First-principles data

Crystal	Space group	Case	Functional	Remark	Formation energy [eV]
Hf$_{4}$Ta$_{2}$Al$_{3}$C$_{3}$	C2/c	neutral hafnium vacancy (site 1 of 2), 24-atom cell, chemical potentials of the pure elements	hybrid DFT (HSE06)	doubtful: it includes the strain energy of another functional's geometry	5.26
Ga$_{4}$Al$_{3}$As$_{7}$	R3	neutral aluminum self-interstitial, 42-atom cell, chemical potentials of the pure elements	DFT (PBEsol)	doubtful	2.81
CsFeMo2O8	P-3, no. 147	neutral Li at an interstitial site (Li_i), supercell size: 36 atoms, reference: pure elements	DFT (r2SCAN)	not the ground state; doubtful	-2.01
SrInB$_{2}$O$_{6}$	R$\bar{3}$	neutral boron vacancy, 40-atom cell, chemical potentials of the pure elements	DFT (PBEsol)	-	5.94
Nb$_{5}$Pt$_{3}$O	P6$_{3}$/mcm	neutral platinum on the niobium site (8-fold site), 36-atom cell, chemical potentials of the pure elements	DFT-LDA	doubtful: it includes the strain energy of another functional's geometry	0.52
In7NP3As3	Imm2	neutral P interstitial, 28-atom cell, from the pure elements	BLYP	doubtful: it includes the strain energy of another functional's geometry	3.74
MgZrAu6	C2/m	neutral Au vacancy (next to 8 Au, 2 Mg and 2 Zr), 32-atom cell, from the pure elements	PET-OMAD-S (machine-learned potential)	-	1.17
La$_{4}$MnOS$_{6}$	P6$_{3}$mc	neutral sulfur vacancy (5-fold site), 24-atom cell, chemical potentials of the pure elements	DFT (PBEsol)	not the ground state	3.31
In4Ga4S3Se5	P3m1	neutral In vacancy (site 4 of 4), 48-atom cell, from the pure elements	HSE06+D3(BJ)	doubtful: it includes the strain energy of another functional's geometry	3.48
Ta$_{3}$V$_{3}$Rh$_{2}$	R32	neutral tantalum on the rhodium site, 32-atom cell, chemical potentials of the pure elements	rev-vdW-DF2	doubtful: it includes the strain energy of another functional's geometry	1.62
LaPd$_{9}$In$_{2}$	P4/mmm	neutral palladium vacancy (site 1 of 4), 24-atom cell, chemical potentials of the pure elements	DFT (r2SCAN)	-	1.16
Ti$_{2}$PdCu$_{2}$	P4/nmm	neutral titanium on the palladium site, 40-atom cell, chemical potentials of the pure elements	DFT (r2SCAN)	-	2.05
TiNbCAs	P-3m1	neutral C-on-As antisite, 32-atom cell, from the pure elements	BEEF-vdW	doubtful: it includes the strain energy of another functional's geometry	2.29
ScInN$_{2}$	Pmmm	neutral nitrogen vacancy (next to 2 In and 4 Sc), 24-atom cell, chemical potentials of the pure elements	DFT (r2SCAN)	-	3.28
Pd$_{3}$AgCu$_{2}$	P4/mmm	neutral silver on the copper site, 24-atom cell, chemical potentials of the pure elements	rev-vdW-DF2	doubtful: it includes the strain energy of another functional's geometry	0.67
K2ZnTe2	C2/c	neutral K interstitial, 30-atom cell, from the pure elements	PET-OMat-S+D3(BJ) (machine-learned potential)	-	0.37
In$_{2}$Al$_{2}$P$_{3}$As	Fmm2	neutral arsenic on the indium site, 32-atom cell, chemical potentials of the pure elements	DFT (PBEsol)	-	1.75
Cd$_{2}$SeTe	Pm	neutral cadmium vacancy (site 4 of 6), 24-atom cell, chemical potentials of the pure elements	DFT (PBEsol)	-	2.77
Ag$_{3}$Ni$_{3}$TeO$_{8}$	C2/m	neutral silver vacancy (site 2 of 2), 30-atom cell, chemical potentials of the pure elements	DFT (r2SCAN)	-	0.55
Co$_{2}$PtNi	P4/mmm	neutral cobalt vacancy, 32-atom cell, chemical potentials of the pure elements	MACE-MPA-0 (machine-learned potential)	-	1.30
Zr$_{3}$Co$_{8}$Ni	Cm	neutral cobalt vacancy (site 2 of 4), 36-atom cell, chemical potentials of the pure elements	BEEF-vdW	doubtful: it includes the strain energy of another functional's geometry	1.85
InGaBP$_{3}$	Imm2	neutral indium self-interstitial, 30-atom cell, chemical potentials of the pure elements	DFT (PBEsol)	doubtful: the cell, or its vacuum, may be too small for this result	1.46
PbGe4O9	C2	neutral O vacancy (site 5 of 5), 28-atom cell, from the pure elements	DFT-LDA	doubtful: it includes the strain energy of another functional's geometry	3.58
In$_{9}$GaSn$_{2}$	P4/mmm	neutral gallium self-interstitial, 24-atom cell, chemical potentials of the pure elements	hybrid DFT (HSE06)	doubtful: it includes the strain energy of another functional's geometry	0.58
Y3ZnGa2	P-3m1	neutral Y vacancy (next to 7 Ga and 1 Zn), 36-atom cell, from the pure elements	hybrid DFT (HSE06)	doubtful: it includes the strain energy of another functional's geometry	1.76
Ba$_{2}$ScFeO$_{6}$	Fm$\bar{3}$m	neutral oxygen self-interstitial, 40-atom cell, chemical potentials of the pure elements	N12	not the ground state; doubtful: it includes the strain energy of another functional's geometry	1.46
SrCa11	P4/mmm	neutral Ca vacancy (site 2 of 5), 24-atom cell, Sr-rich	DFT (PBEsol)	-	1.21
Na$_{2}$Pd$_{3}$O$_{4}$	Immm	neutral oxygen vacancy, 36-atom cell, chemical potentials of the pure elements	DFT (r2SCAN)	-	3.08
GaAlAs2	P1	neutral Al vacancy (site 2 of 3), 24-atom cell, from the pure elements	rev-vdW-DF2	doubtful: it includes the strain energy of another functional's geometry	3.47
C15 YbFe2	Fd-3m	neutral H interstitial, 24-atom cell, Yb-rich	MACE-MPA-0 (machine-learned potential)	-	-0.27
Ga$_{4}$NAs$_{3}$	Amm2	neutral gallium self-interstitial, 32-atom cell, chemical potentials of the pure elements	MACE-MPA-0 (machine-learned potential)	-	0.45
Co$_{8}$Pt	I4/mmm	neutral interstitial hydrogen, in the platinum-rich limit, using a cell of 27 atoms	DFT (PBEsol)	-	0.07